{"compound": "oxygen vacancy (V_O) close to the interface between amorphous La2O3 and amorphous HfO2", "system": "1.2 Å from interface 1 in a-La2O3, coordinated by 1 Hf and 3 La", "method": "DFT-r2SCAN", "remark": "one site in one model; one charge is only metastable; the glass itself may hold the carrier; the same calculation in HSE06 missed its lab check", "(-1/-2) charge transition level above the VBM of amorphous La2O3 [eV]": 3.85}
{"compound": "oxygen vacancy (V_O) close to the interface between amorphous La2O3 and amorphous SiO2", "system": "z = 6.0 Å into a-SiO2 (z = 0 at interface 1), bonding neighbors: 2 Si", "method": "TASK", "remark": "one site in one model; one charge is only metastable; the same calculation in HSE06 missed its lab check", "(+2/+1) charge transition level above the VBM of amorphous La2O3 [eV]": -0.10, "(+2/0) charge transition level above the VBM of amorphous La2O3 [eV]": -0.20, "(+1/0) charge transition level above the VBM of amorphous La2O3 [eV]": -0.31, "(0/-1) charge transition level above the VBM of amorphous La2O3 [eV]": 6.00, "(0/-2) charge transition level above the VBM of amorphous La2O3 [eV]": 5.04}